Calculated properties

Calculations on a single gas-phase pair of neutral Ag and Re atoms (most stable electronic state found, E = 0 for the dissociated atoms) with scalar-relativistic Hartree-Fock (remark: not checked against measurements; lacks spin-orbit coupling, which matters here) yield a potential energy of interaction with the atoms 1.8 Å apart of 10.29 eV, a potential energy of interaction with the atoms 2 Å apart of 4.565 eV, a potential energy of interaction with the atoms 2.2 Å apart of 1.848 eV and a potential energy of interaction with the atoms 2.4 Å apart of 0.552 eV. Calculations on a single gas-phase pair of neutral B and P atoms (most stable electronic state found, E = 0 for the dissociated atoms) with scalar-relativistic CCSD(T) (remark: not checked against measurements; less sure, as one determinant describes the pair poorly) yield a potential energy of interaction with the atoms 0.15 Å apart of 3018.4 eV.